Crystal, System, Method, Remark, Result
surface reaction SiHF₂* → SiF₂* + H* on the Si-terminated MnP-type RhSi(011) surface (axes b < a < c), -, harmonic transition-state theory on r2SCAN+rVV10//rev-vdW-DF2, the same calculation in rev-vdW-DF2 missed its lab check on barriers, "log10 of the forward rate constant in s⁻¹ (200 °C) 10.6; log10 of the forward rate constant in s⁻¹ (300 °C) 11.1; log10 of the forward rate constant in s⁻¹ (400 °C) 11.5; log10 of the backward rate constant in s⁻¹ (300 °C, per site at unit coverages) 8.9"
reaction AlH(dmap)* → Al(dmap)* + H* on Al/Ni-terminated NiAl(110), dmap: 1-dimethylamino-2-propoxide, harmonic transition-state theory on RPBE//rev-vdW-DF2, -, "log10 of the forward rate constant in s⁻¹ (200 °C) 13.0; log10 of the forward rate constant in s⁻¹ (300 °C) 13.1; log10 of the forward rate constant in s⁻¹ (400 °C) 13.1; log10 of the backward rate constant in s⁻¹ (300 °C, per site at unit coverages) 9.8"
the reaction Ir(CH2CHCH2)(CO)3* + O* → Ir(CH2CCH2)(CO)3* + OH* on Ir(211), -, harmonic transition-state theory on optB88-vdW//rev-vdW-DF2, "the same calculation in rev-vdW-DF2 missed its lab check on barriers; the barrier may be far too high, as the path may not begin at the reactant's lowest pose; probably too high; only an estimate, as no saddle converged", "log10 of the forward rate constant in s⁻¹ (200 °C, per site at unit coverages) 7.1; log10 of the forward rate constant in s⁻¹ (300 °C, per site at unit coverages) 8.4; log10 of the forward rate constant in s⁻¹ (400 °C, per site at unit coverages) 9.3; log10 of the backward rate constant in s⁻¹ (300 °C, per site at unit coverages) 0.8"
reaction Ru(dmbd)(CO)3* + O* → Ru(CH3C(CH)C(CH2)CH3)(CO)3* + OH* on Ru(0001), "dmbd: 2,3-dimethylbutadiene", harmonic transition-state theory on RPBE//rev-vdW-DF2, a ligand is bound by another atom than usual, "log10 of the forward rate constant in s⁻¹ (200 °C, per site at unit coverages) -2.9; log10 of the forward rate constant in s⁻¹ (300 °C, per site at unit coverages) 0.1; log10 of the forward rate constant in s⁻¹ (400 °C, per site at unit coverages) 2.1"
CH₃N* → CH₃* + N* on W(110), -, harmonic transition-state theory on RPBE//rev-vdW-DF2, -, "log10 of the forward rate constant in s⁻¹ (200 °C) -3.1; log10 of the forward rate constant in s⁻¹ (300 °C) -0.2; log10 of the forward rate constant in s⁻¹ (400 °C) 1.9; log10 of the backward rate constant in s⁻¹ (300 °C, per site at unit coverages) -4.5"
the reaction Al(N(CH3)2)F* → Al(N(CH3)2)* + F* on Al/Co-terminated CoAl(110), -, harmonic transition-state theory on optB88-vdW//rev-vdW-DF2, the same calculation in rev-vdW-DF2 missed its lab check on barriers, "log10 of the forward rate constant in s⁻¹ (200 °C) 3.2; log10 of the forward rate constant in s⁻¹ (300 °C) 5.1; log10 of the forward rate constant in s⁻¹ (400 °C) 6.3; log10 of the backward rate constant in s⁻¹ (300 °C, per site at unit coverages) 11.8"
splitting of CHCCC* into co-products CHC* and C2* on the (321) face of molybdenum, -, harmonic transition-state theory on r2SCAN+rVV10//rev-vdW-DF2, the same calculation in rev-vdW-DF2 missed its lab check on barriers, "log10 of the forward rate constant in s⁻¹ (200 °C) 9.3; log10 of the forward rate constant in s⁻¹ (300 °C) 10.0; log10 of the forward rate constant in s⁻¹ (400 °C) 10.5; log10 of the backward rate constant in s⁻¹ (300 °C, per site at unit coverages) 1.3"
elementary step NH₃* + Cl* ⟶ NH₂* + HCl* on Al-terminated γ-phase TiAl(110), -, harmonic transition-state theory on RPBE//rev-vdW-DF2, a lower minimum lies just before the saddle, "log10 of the forward rate constant in s⁻¹ (200 °C, per site at unit coverages) -1.8; log10 of the forward rate constant in s⁻¹ (300 °C, per site at unit coverages) 0.6; log10 of the forward rate constant in s⁻¹ (400 °C, per site at unit coverages) 2.3"
the reaction Al(N(CH3)2)2* + TiBr4* → Al(N(CH3)2)2Br* + TiBr3* on Al-terminated Al3Ti(110), -, harmonic transition-state theory on optB88-vdW//rev-vdW-DF2, the same calculation in rev-vdW-DF2 missed its lab check on barriers; the program warned about an electronic state, "log10 of the forward rate constant in s⁻¹ (200 °C, per site at unit coverages) 8.3; log10 of the forward rate constant in s⁻¹ (300 °C, per site at unit coverages) 9.0; log10 of the forward rate constant in s⁻¹ (400 °C, per site at unit coverages) 9.5; log10 of the backward rate constant in s⁻¹ (300 °C, per site at unit coverages) 8.2"
reaction SiOCH(CH2N(CH3)2)(CH3)* → dmap* + Si* on Ni(111), dmap: 1-dimethylamino-2-propoxide, harmonic transition-state theory on RPBE//rev-vdW-DF2, -, "log10 of the forward rate constant in s⁻¹ (200 °C) -2.2; log10 of the forward rate constant in s⁻¹ (300 °C) 0.4; log10 of the forward rate constant in s⁻¹ (400 °C) 2.3; log10 of the backward rate constant in s⁻¹ (300 °C, per site at unit coverages) 7.4"
elementary step cyclo[C(CHCH₃)CHCHCHCH]* → cyclo[C(CHCH₃)CCHCHCH]* + H* on the Ni/Si-terminated NiSi(111) surface, -, harmonic transition-state theory on rev-vdW-DF2, this method missed its lab check on barriers; the surface itself rearranges, "log10 of the forward rate constant in s⁻¹ (200 °C) -3.3; log10 of the forward rate constant in s⁻¹ (300 °C) -0.7; log10 of the forward rate constant in s⁻¹ (400 °C) 1.2; log10 of the backward rate constant in s⁻¹ (300 °C, per site at unit coverages) -3.5; log10 of the reaction probability per collision from the gas (300 °C) -0.1"
SiBrI* → SiI* + Br* on Si-terminated TiSi(210) (b < c < a), -, harmonic transition-state theory on rev-vdW-DF2, this method missed its lab check on barriers, "log10 of the forward rate constant in s⁻¹ (200 °C) 11.3; log10 of the forward rate constant in s⁻¹ (300 °C) 11.6; log10 of the forward rate constant in s⁻¹ (400 °C) 11.8; log10 of the backward rate constant in s⁻¹ (300 °C, per site at unit coverages) 12.1"
dissociation of adsorbed NbF into adsorbed Nb and F on Si-terminated NbSi₂(101̄2), -, harmonic transition-state theory on optB88-vdW//rev-vdW-DF2, the same calculation in rev-vdW-DF2 missed its lab check on barriers; the saddle has no imaginary mode on a rigid slab; an earlier saddle may be higher, log10 of the forward rate constant in s⁻¹ (200 °C) 3.2; log10 of the forward rate constant in s⁻¹ (300 °C) 4.8; log10 of the forward rate constant in s⁻¹ (400 °C) 6.0
"WCl_ads → W_ads + Cl_ads on tetragonal-phase WSi₂(112), Si-terminated", -, harmonic transition-state theory on rev-vdW-DF2, this method missed its lab check on barriers, "log10 of the forward rate constant in s⁻¹ (200 °C) -2.3; log10 of the forward rate constant in s⁻¹ (300 °C) 0.3; log10 of the forward rate constant in s⁻¹ (400 °C) 2.1; log10 of the backward rate constant in s⁻¹ (300 °C, per site at unit coverages) 8.9"
SiH₂F₂* → SiH₂F* + F* on the Si-terminated NiSi₂(111) surface, -, harmonic transition-state theory on RPBE//rev-vdW-DF2, -, "log10 of the forward rate constant in s⁻¹ (200 °C) -0.8; log10 of the forward rate constant in s⁻¹ (300 °C) 1.3; log10 of the forward rate constant in s⁻¹ (400 °C) 2.8; log10 of the backward rate constant in s⁻¹ (300 °C, per site at unit coverages) -2.0; log10 of the reaction probability per collision from the gas (300 °C) -14.8"
the reaction Ti(CH3C(CH3)O)* → Ti* + CH3C(CH3)O* on Si-terminated C49-TiSi2(021) (axes a < c < b), -, harmonic transition-state theory on RPBE//rev-vdW-DF2, the saddle has no imaginary mode on a rigid slab, log10 of the forward rate constant in s⁻¹ (200 °C) -1.5; log10 of the forward rate constant in s⁻¹ (300 °C) 0.9; log10 of the forward rate constant in s⁻¹ (400 °C) 2.6
Ta(NH)I₅* + H* → Ta(NH)I₄* + HI* on the N-terminated ε-TaN(101̄1) surface, -, harmonic transition-state theory on RPBE//rev-vdW-DF2, "a pose with a barely broken bond is lower; the barrier may be far too high, as the path may not begin at the reactant's lowest pose; probably too high; only an estimate, as no saddle converged", "log10 of the forward rate constant in s⁻¹ (200 °C, per site at unit coverages) -0.9; log10 of the forward rate constant in s⁻¹ (300 °C, per site at unit coverages) 1.9; log10 of the forward rate constant in s⁻¹ (400 °C, per site at unit coverages) 3.9"
SiBrI₂* → SiBrI* + I* on the Si-terminated TaSi₂(101̄2) surface, -, harmonic transition-state theory on RPBE//rev-vdW-DF2, -, log10 of the forward rate constant in s⁻¹ (200 °C) 11.4; log10 of the forward rate constant in s⁻¹ (300 °C) 11.6; log10 of the forward rate constant in s⁻¹ (400 °C) 11.7
splitting of CH₂C(O)CHCO* into co-products CH₂C(CH)O* and CO* on the (111) face of rhodium, -, harmonic transition-state theory on RPBE//rev-vdW-DF2, -, "log10 of the forward rate constant in s⁻¹ (200 °C) 7.7; log10 of the forward rate constant in s⁻¹ (300 °C) 8.8; log10 of the forward rate constant in s⁻¹ (400 °C) 9.6; log10 of the backward rate constant in s⁻¹ (300 °C, per site at unit coverages) 3.4"
the reaction Mo((CH3)3CN)(N(CH3)2)* → Mo((CH3)3CN)* + N(CH3)2* on Si-terminated Mo5Si3(110), -, harmonic transition-state theory on optB88-vdW//rev-vdW-DF2, "the same calculation in rev-vdW-DF2 missed its lab check on barriers; a ligand is bound by another atom than usual; the barrier may be too low, as DFT didn't follow the whole path", log10 of the forward rate constant in s⁻¹ (200 °C) 4.4; log10 of the forward rate constant in s⁻¹ (300 °C) 6.1; log10 of the forward rate constant in s⁻¹ (400 °C) 7.3
the reaction SiH2I2* → SiH2I* + I* on Si-terminated Mo3Si(110), -, harmonic transition-state theory on r2SCAN+rVV10//rev-vdW-DF2, the same calculation in rev-vdW-DF2 missed its lab check on barriers; it probably has a faster way to split, "log10 of the forward rate constant in s⁻¹ (200 °C) 11.2; log10 of the forward rate constant in s⁻¹ (300 °C) 11.4; log10 of the forward rate constant in s⁻¹ (400 °C) 11.6; log10 of the backward rate constant in s⁻¹ (300 °C, per site at unit coverages) 10.2; log10 of the reaction probability per collision from the gas (300 °C) 0.0"
the reaction Co(cyclo[C(CHCH3)CHCHCHCH])* → Co* + cyclo[C(CHCH3)CHCHCHCH]* on Co(0001), -, harmonic transition-state theory on optB88-vdW//rev-vdW-DF2, the same calculation in rev-vdW-DF2 missed its lab check on barriers, "log10 of the forward rate constant in s⁻¹ (200 °C) 10.4; log10 of the forward rate constant in s⁻¹ (300 °C) 10.8; log10 of the forward rate constant in s⁻¹ (400 °C) 11.0; log10 of the backward rate constant in s⁻¹ (300 °C, per site at unit coverages) 9.7"
Si(CH₃)(OC(CH₃)(CHC(CH₃)(O)))* → SiOC(CH₃)(CHC(CH₃)(O))* + CH₃* on Cu(111), -, harmonic transition-state theory on rev-vdW-DF2, this method missed its lab check on barriers, "log10 of the forward rate constant in s⁻¹ (200 °C) -2.1; log10 of the forward rate constant in s⁻¹ (300 °C) 0.6; log10 of the forward rate constant in s⁻¹ (400 °C) 2.5; log10 of the backward rate constant in s⁻¹ (300 °C, per site at unit coverages) 10.1"
dissociation of adsorbed CH₃O into adsorbed HCHO and adsorbed H on the Ru/Si-terminated (110) surface of CsCl-type RuSi, -, harmonic transition-state theory on optB88-vdW//rev-vdW-DF2, the same calculation in rev-vdW-DF2 missed its lab check on barriers, "log10 of the forward rate constant in s⁻¹ (200 °C) 0.6; log10 of the forward rate constant in s⁻¹ (300 °C) 2.6; log10 of the forward rate constant in s⁻¹ (400 °C) 4.0; log10 of the backward rate constant in s⁻¹ (300 °C, per site at unit coverages) 7.9"
splitting of CH₃N(CH)CHCHNCH₃* into CH₃NCHCH* + CH₃NCH* on the mixed cobalt/silicon-terminated CoSi(100) surface, -, harmonic transition-state theory on rev-vdW-DF2, this method missed its lab check on barriers, "log10 of the forward rate constant in s⁻¹ (200 °C) 1.6; log10 of the forward rate constant in s⁻¹ (300 °C) 3.6; log10 of the forward rate constant in s⁻¹ (400 °C) 5.0; log10 of the backward rate constant in s⁻¹ (300 °C, per site at unit coverages) 0.2"
the reaction CH2C(O)CHCC* → CH2CCHCC* + O* on Sc/Si-terminated ScSi(010) (axes c < a < b), -, harmonic transition-state theory on rev-vdW-DF2, this method missed its lab check on barriers, log10 of the forward rate constant in s⁻¹ (200 °C) -0.5; log10 of the forward rate constant in s⁻¹ (300 °C) 1.9; log10 of the forward rate constant in s⁻¹ (400 °C) 3.6
Si₂Cl₆* → 2 SiCl₃* on the Si-terminated IrSi(011) surface (b < a < c), -, harmonic transition-state theory on rev-vdW-DF2, "this method missed its lab check on barriers; only an estimate, as no saddle converged", "log10 of the forward rate constant in s⁻¹ (200 °C) 4.4; log10 of the forward rate constant in s⁻¹ (300 °C) 5.8; log10 of the forward rate constant in s⁻¹ (400 °C) 6.8; log10 of the backward rate constant in s⁻¹ (300 °C, per site at unit coverages) -16.1; log10 of the reaction probability per collision from the gas (300 °C) -6.6"
bond-breaking step that turns adsorbed AlHF into adsorbed AlF plus hydrogen adatom on Al/Ir-terminated IrAl(110), -, harmonic transition-state theory on rev-vdW-DF2, this method missed its lab check on barriers; a bond is so stretched that an adsorbate may be little more than its pieces, log10 of the forward rate constant in s⁻¹ (200 °C) 12.3; log10 of the forward rate constant in s⁻¹ (300 °C) 12.4; log10 of the forward rate constant in s⁻¹ (400 °C) 12.6
Mo(NH₂)F₅* + H* → Mo(NH₂)F₄* + HF* on the Mo/N-terminated β-Mo₂N(001) surface, -, harmonic transition-state theory on r2SCAN+rVV10//rev-vdW-DF2, the same calculation in rev-vdW-DF2 missed its lab check on barriers; may include the slab's own magnetism, "log10 of the forward rate constant in s⁻¹ (200 °C, per site at unit coverages) -2.3; log10 of the forward rate constant in s⁻¹ (300 °C, per site at unit coverages) 0.2; log10 of the forward rate constant in s⁻¹ (400 °C, per site at unit coverages) 1.9; log10 of the backward rate constant in s⁻¹ (300 °C, per site at unit coverages) -5.8"
the reaction Al(acac)Cl2* → Al(acac)Cl* + Cl* on Al/Sc-terminated Al3Sc(111), acac: acetylacetonate, harmonic transition-state theory on r2SCAN+rVV10//rev-vdW-DF2, the same calculation in rev-vdW-DF2 missed its lab check on barriers, "log10 of the forward rate constant in s⁻¹ (200 °C) 8.8; log10 of the forward rate constant in s⁻¹ (300 °C) 9.5; log10 of the forward rate constant in s⁻¹ (400 °C) 10.1; log10 of the backward rate constant in s⁻¹ (300 °C, per site at unit coverages) 10.6; log10 of the reaction probability per collision from the gas (300 °C) 0.0"
"transfer of CH₃ from adsorbed Al(CH₃) to the Al/Rh-terminated RhAl(110) surface, leaving Al*", -, harmonic transition-state theory on RPBE//rev-vdW-DF2, -, "log10 of the forward rate constant in s⁻¹ (200 °C) -6.5; log10 of the forward rate constant in s⁻¹ (300 °C) -3.2; log10 of the forward rate constant in s⁻¹ (400 °C) -0.9; log10 of the backward rate constant in s⁻¹ (300 °C, per site at unit coverages) 9.2"
the reaction SiH2CH3* → SiHCH3* + H* on Si-terminated PtSi(011) (axes b < a < c), -, harmonic transition-state theory on optB88-vdW//rev-vdW-DF2, the same calculation in rev-vdW-DF2 missed its lab check on barriers, "log10 of the forward rate constant in s⁻¹ (200 °C) 4.8; log10 of the forward rate constant in s⁻¹ (300 °C) 6.1; log10 of the forward rate constant in s⁻¹ (400 °C) 7.0; log10 of the backward rate constant in s⁻¹ (300 °C, per site at unit coverages) 5.2"